Computed values

Q: What does r2SCAN+rVV10 give for the reaction O-[C6H11]* + HfCl4 → O-HfCl3* + [C6H11]Cl at a full inhibitor layer of 3-hexyne (bound by hexyne + H* → C6H11*; 2.7 per nm²), less one molecule per cell, on amorphous TiO2 surface with an OH density of 4.1 nm⁻² (1.46 nm² cell) (remark: not checked against measurements; from a constrained structure, not a true saddle; one patch of a glass that a learned potential made)?
A: The transition-state energy (relative to the separated reactants) is -0.12 eV and the activation barrier (from the adsorbed state) is 2.12 eV.

Q: What does r2SCAN+rVV10 give for the removal of one surface atom as Cu(g) on initially bare Cu(100), after adsorbing 23.7 O per nm² (1.01 nm² cell) (remark: not checked against measurements; a rebuilt layer, which a real surface needn't reach; an upper bound; its electronic state is in doubt; r2SCAN+rVV10's magnetism here may be an artefact)?
A: The removal energy (at the easiest site found, with any ligands taken from the surface) is 4.42 eV.

Q: What does r2SCAN meta-GGA give for a freestanding [100]-oriented nanowire, 1.84 nm in diameter, of RhAl (Pm-3m) (60 atoms per repeat, as Al30Rh30, 300 K, current along the wire, by projection on atomic spheres)?
A: The share of the ballistic conductance (on the undercoordinated atoms) is 64.0 %.

Q: What does ωB97X-D3(BJ) give for the gas-phase reaction RhCl(CO)2 + HI → RhI(CO)2 + HCl?
A: The reaction entropy at 298 K and 1 bar is -3.3 J/(mol K) and the zero-point contribution to the reaction enthalpy is 2.0 kJ/mol.

Task: estimate the r2SCAN meta-GGA result for an In atom (bonded to 6 O at 2.11 to 2.39 Å) in amorphous oxide with a metal composition of In:Ga:Zn = 2:1:1 (defect-free, quenched sample 4) (remark: such values missed their lab check, which had only other elements; a learned potential made the glass; the sign means little, as η is near 1).
Answer: quadrupole coupling C_Q of ¹¹⁵In -163 MHz and field-gradient asymmetry η 0.94

Q: What does optB88-vdW//rev-vdW-DF2 give for the bond-breaking step BH3* → BH2* + H* on chlorine-precovered molybdenum (110), 8.9 Cl nm⁻² (1.12 nm² cell) (remark: the same calculation in rev-vdW-DF2 missed its lab check on clean surfaces' barriers)?
A: The energy of the transition state less that on the clean surface, both relative to the gas is 1.78 eV.

Q: What does PBEsol on HSE06 geometries give for a silicon–oxygen divacancy (V_{Si}–V_{O}) in sinoite (Si2N2O) (charge -1, spin 1/2, about C1 symmetry, nucleus: Si with 3 N at 1.63 to 1.78 Å and 1 O at 1.67 Å, 4.45 Å from the atom with the most spin) (remark: the isotropic part lacks core polarization)?
A: The isotropic ²⁹Si hyperfine coupling a is -14.8 MHz and the axial ²⁹Si hyperfine coupling b (A∥ = a + 2b) is -1.82 MHz.

Task: estimate the optB88-vdW//rev-vdW-DF2 result for the reaction SiH3OH* → SiH2OH* + H* on Ru(0001) (remark: the same calculation in rev-vdW-DF2 missed its lab check; it probably has a faster way to split; no saddle was found on the path; a reactant or product has no intact minimum).
Answer: energy of the proposed path's top relative to the gas-phase reactant -2.51 eV